First-principles data

* CoAl4 [#139]: PBEsol resistivity ρ at 300 K 8 μΩ·cm